Computed values

[PET-OMat-S+D3(BJ) (machine-learned potential)] monoclinic HfSnS2Se2 (P2/m, #10): cell volume per atom = 23.7 A^3/atom
[PBE] tetragonal Pb2ZrTiO6 (PZT 50/50) (I4/m, #87), (001) in-plane biaxial strain of -1.5%: cell volume per atom = 13.2 A^3/atom